Calculated properties

r²SCAN predicts that ZrGe₂O₆ in P3̄1m has a reciprocal of the direction-averaged inverse hole effective mass of 1.921 mₑ, a Hill-averaged shear modulus G_H of 126.0 GPa, a Hill-averaged Young's modulus of 320.7 GPa, a stiffness matrix element C11 of 423.5 GPa and a stiffness matrix element C12 of 169.5 GPa.

GGA-PBEsol predicts that GaN in P4₂/mnm has a reciprocal of the direction-averaged inverse hole effective mass of 0.877 mₑ, a Hill-averaged shear modulus G_H of 88.42 GPa, a Hill-averaged Young's modulus of 227.2 GPa, a stiffness matrix element C11 of 261.8 GPa and a stiffness matrix element C12 of 120.5 GPa. Experiment gives GaN (hexagonal, P63mc) a Young's modulus of 305 GPa (Voigt average of measured single-crystal stiffnesses). Experiment gives GaN (wurtzite, P63mc) a shear modulus of 121 GPa (single crystal, indentation). Experiment gives GaN (zincblende, wurtzite) a hole mass of 0.6 m_e (300 K).

mBJ predicts that C₁₂H₁₀Cl₂CdN₂O₄ in P1̄ (remark: doubtful) has a reciprocal of the direction-averaged inverse hole effective mass of 2.432 mₑ.

GGA-PBEsol predicts that ordered Hf₀.₂₅Zr₀.₇₅O₂ in P1 (+0.75% biaxial strain parallel to (001)) has a reciprocal of the direction-averaged inverse hole effective mass of 1.833 mₑ, a total energy per atom referenced to zero strain of 1.452 meV/atom and an average in-plane stress (σ_xx + σ_yy)/2 (tensile > 0) of 3.127 GPa.

GLLB-SC predicts that Pb₂Mg₂SSe₃ in P4mm has a reciprocal of the direction-averaged inverse hole effective mass of 0.289 mₑ.

r²SCAN gives ordered Mg₀.₇₅Zn₀.₂₅O in Cmmm (remark: doubtful) a reciprocal of the direction-averaged inverse hole effective mass of 1.663 mₑ.

GGA-PBEsol gives BaLiBi in P6₃/mmc (applied [0001]–[11̄00] shear of +3.6%) a reciprocal of the direction-averaged inverse hole effective mass of 0.109 mₑ, a total energy per atom referenced to zero strain of 3.393 meV/atom and a shear stress σ_s of 0.931 GPa.

GGA-PBEsol gives Pb₃CdSe₂Te₂ in R3̄m (+1.5% biaxial strain parallel to (112̄0)) a reciprocal of the direction-averaged inverse hole effective mass of 0.424 mₑ, a total energy per atom referenced to zero strain of 2.701 meV/atom and an average in-plane stress (σ_xx + σ_yy)/2 (tensile > 0) of 1.010 GPa.

LDA gives brookite TiO₂ in Pbca a reciprocal of the direction-averaged inverse hole effective mass of 1.459 mₑ. Experiment gives TiO2 (anatase, I41/amd) a hole mass of 0.8 m_e (298 K).

rev-vdW-DF2 gives RbAu₂PSe₄ in I222 (+2.25% biaxial strain parallel to (001)) a reciprocal of the direction-averaged inverse hole effective mass of 0.799 mₑ.

GGA-PBEsol gives ZnAlInS₂Te₂ in C2 a reciprocal of the direction-averaged inverse hole effective mass of 0.294 mₑ.

GLLB-SC gives RbAlP in C2/m (+0.8% [010] uniaxial strain) a reciprocal of the direction-averaged inverse hole effective mass of 0.572 mₑ.

GLLB-SC gives BaYSe₂F in P4/mmm a reciprocal of the direction-averaged inverse hole effective mass of 0.523 mₑ.

GGA-PBEsol predicts that Cd4SSe2Te in P-4m2 (-1% uniaxial strain along [001]) has a reciprocal of the direction-averaged inverse hole effective mass of 0.149 mₑ, a total energy per atom referenced to zero strain of 0.235 meV/atom and an applied uniaxial stress (σ > 0 for tension) of -0.229 GPa.

GGA-PBEsol predicts that ordered Hf₀.₂₅Ti₀.₇₅O₂ in Immm (+0.8% [100] uniaxial strain) has a reciprocal of the direction-averaged inverse hole effective mass of 2.249 mₑ, a total energy per atom referenced to zero strain of 0.823 meV/atom and an applied uniaxial stress (σ > 0 for tension) of 3.024 GPa.

LAK predicts that InAl₃As₂P₂ in Pm has a reciprocal of the direction-averaged inverse hole effective mass of 0.319 mₑ.